Simulation summary

3-atom Rh cluster on H-passivated Si(111) with one H per surface Si atom, most stable structure found, including reactions with the surface / r²SCAN+rVV10 (remark: an atom lies within the surface; the lowest form lies wholly beneath the top layer; it reacts with the surface, and a lower structure may well be missing) / min. distance to a surface silicon atom 2.32 angstrom